DFT results

When orthorhombic Sc3SbSe2 (No. 71) (pressurized to 0.5 GPa) is calculated with PET-OMat-S (machine-learned potential) (remark: without LO-TO splitting), the maximum zone-center phonon frequency (no LO-TO splitting) is 266 cm⁻¹.